First-principles data

compound & space group & theory & result \\
\hline
Au3LaF12 & R-3c & r2SCAN + spin-orbit coupling & energy separation of the spin-split valence bands 0.00 meV; linear spin-splitting coefficient for holes 0.00 eV Å; spin splitting ΔCB 0.00 meV; CB spin-splitting coefficient α 0.00 eV Å \\
Sc4GaSe2S & P2/m & r2SCAN meta-GGA & N(EF) 0.41 per eV per atom \\
La8P3NTe4 & R-3m & r2SCAN+rVV10 & N(EF) including spin-orbit coupling 0.40 per eV per atom \\
GeNbTe6 & C2/m & r2SCAN+rVV10 & Vzz(Ge) -11.3 ×10²¹ V/m²; EFG asymmetry parameter η at the Ge site 0.14; magnitude of CQ(Ge) 53.5 MHz; max. NQR freq. (Ge) 8.90 MHz; Vzz(Nb) -6.69 ×10²¹ V/m²; EFG asymmetry parameter η at the Nb site 0.53 \\